{"compound": "Pt5AgSi", "space_group": "P4/mmm, no. 123", "system": "r2SCAN-relaxed structure", "method": "LAK", "mean Fermi velocity [×10⁵ m/s]": 6.30}
{"compound": "H/Si(110) surface, H-covered everywhere but the reaction site", "system": "reaction GeH2(g) → GeH2* (addition to dangling bonds; the Ge atom bridges the two sites) at two bonded surface atoms (bare Ge and bare Ge), 1.25 nm² supercell", "method": "r²SCAN+rVV10", "remark": "this method missed its lab check on barriers; no saddle was found", "activation barrier (from the start of the path) [eV]": 0.00}
{"compound": "GaN", "system": "point defect P_{N}, 1 × 10²⁰ neutral defects per cubic centimeter", "method": "HSE06 (partly with r²SCAN force constants) + T-matrix and Boltzmann transport", "remark": "the same calculation in r2SCAN missed its lab check", "mean phonon-defect scattering rate from the mass change alone (1 THz) [ns⁻¹]": 0.0025, "mean phonon-defect scattering rate from the mass change alone (1.5 THz) [ns⁻¹]": 0.013, "mean phonon-defect scattering rate from the mass change alone (2 THz) [ns⁻¹]": 0.040, "mean phonon-defect scattering rate from the mass change alone (3 THz) [ns⁻¹]": 0.22, "mean phonon-defect scattering rate from the mass change alone (4 THz) [ns⁻¹]": 0.88, "mean phonon-defect scattering rate from the mass change alone (6 THz) [ns⁻¹]": 1.2}
{"compound": "t-Hf0.5Zr0.5O2 (100) slab in vacuum (P42/nmc, 8 cation layers)", "system": "Miller indices referred to a 3.6 × 3.6 × 5.2 Å cell, alternating Hf and Zr planes, 1 O each replaced by 2 F per surface per 37 Å² cell", "method": "r²SCAN+rVV10", "remark": "not checked against measurements; it may have no barrier to the lower form; only metastable", "change from the bulk in the spacing between cation layers 1 and 2 (counted from the surface, mean of both faces) [%]": -17.4, "change from the bulk in the spacing between cation layers 2 and 3 (counted from the surface, mean of both faces) [%]": 12.6, "change from the bulk in the spacing between cation layers 3 and 4 (counted from the surface, mean of both faces) [%]": -6.8, "change from the bulk in the spacing between cation layers 4 and 5 (counted from the surface, mean of both faces) [%]": 6.2}
{"compound": "gaseous SnF4(NMe3)⁺", "system": "doublet, in loosely held pieces, cation of: tetrafluoro(trimethylamine)tin", "method": "ωB97X-D3(BJ)", "shortest Sn-F distance [Å]": 1.866, "Sn-N distance [Å]": 4.249}
{"compound": "amorphous oxide with a metal composition of In:Ga:Zn = 3:1:1", "system": "O atom (bonded to 2 In and 2 Ga; 3.76 Å from the defect) at an O vacancy holding one H (charge +1; as H on metal; the missing O was bonded to 1 In and 3 Zn; nearest metals In at 2.0 Å, Zn at 2.1 Å, Zn at 2.2 Å, Zn at 2.7 Å and Zn at 3.2 Å)", "method": "HSE06 on r²SCAN geometries", "remark": "such values missed their lab check; a learned potential made the glass", "quadrupole coupling C_Q of ¹⁷O [MHz]": 3.80}
{"compound": "sapphire (Al2O3)", "system": "point defect Zr_{Al}, charge -1, spin 1, about C3 symmetry, nucleus: Al with 6 O at 1.82 to 2.01 Å, 3.45 Å from the atom with the most spin, mean of 3 alike", "method": "PBEsol on HSE06 geometries", "remark": "the isotropic part lacks core polarization", "isotropic ²⁷Al hyperfine coupling a [MHz]": 11.4, "axial ²⁷Al hyperfine coupling b (A∥ = a + 2b) [MHz]": 0.62}
{"compound": "amorphous HfO2 film on amorphous InGaZn4O7", "system": "In atom (bonded to 5 O at 2.07 to 2.29 Å; 4.8 Å into the amorphous InGaZn4O7 from the interface) in a stack", "method": "PBEsol ΔSCF on HSE06 geometries", "remark": "atoms' shifts narrowly missed their lab check; one small model of the interface", "core-level In 3d binding-energy shift (relative to the mean line inside the amorphous InGaZn4O7) [eV]": 0.18, "initial-state part of the In 3d shift (relative to the mean line inside the amorphous InGaZn4O7) [eV]": 0.21, "final-state (screening) part of the In 3d shift (relative to the mean line inside the amorphous InGaZn4O7) [eV]": -0.03}
{"compound": "wurtzite BeO with Mg on 50% of the cation sites", "system": "stress-free, one quasi-random Be24Mg24O48 cell, single domain", "method": "r²SCAN", "remark": "not checked against measurements", "piezoelectric constant e33 [C/m²]": 2.24, "piezoelectric constant e31 [C/m²]": -0.62, "piezoelectric constant e15 [C/m²]": -0.20, "piezoelectric constant e31,f of a clamped film [C/m²]": -2.00}
{"compound": "aqueous oxidation of the Si-Si bond of Si(OH)-Si under the dimer of a nine-atom cage cut from Si(100) and capped with H (a cluster model of silicon) by HO2⁻", "system": "explicit solvation by 3 extra waters, 1 molar etchant, oxidation in more than one elementary step", "method": "ωB97M-V/SMD//B3LYP-D4", "remark": "this method missed its lab check", "gas-phase electronic part of the Gibbs energy barrier at 25 °C [kJ/mol]": -13.0, "continuum solvation part of the Gibbs energy barrier at 25 °C [kJ/mol]": 37.6, "zero-point part of the Gibbs energy barrier at 25 °C [kJ/mol]": -0.5, "thermal enthalpy part of the Gibbs energy barrier at 25 °C [kJ/mol]": -3.6, "entropic (-TΔS) part of the Gibbs energy barrier at 25 °C [kJ/mol]": 10.4}
{"compound": "gaseous Al(acac)", "system": "name: (acetylacetonato)aluminium", "method": "B2GP-PLYP-D3(BJ)//ωB97X-D3(BJ)", "remark": "not checked against measurements", "vertical ionization energy [eV]": 7.18, "adiabatic ionization energy [eV]": 6.68, "vertical electron affinity [eV]": 0.19, "adiabatic electron affinity [eV]": 0.58, "anion vertical detachment energy [eV]": 0.90}
{"compound": "3C-SiC (F-43m) with B on 3.12% of the C sites (1.5×10²¹ cm⁻³)", "system": "periodic array of neutral dopants, at the undoped r2SCAN lattice, no spin-orbit coupling", "method": "HSE06 on r²SCAN geometries", "remark": "not checked against measurements; its carriers are neither clearly free nor bound", "magnetic moment per dopant [μB]": 1, "magnetic moment on B [μB]": 0.15, "magnetic moment on B's neighbors [μB]": 0.10}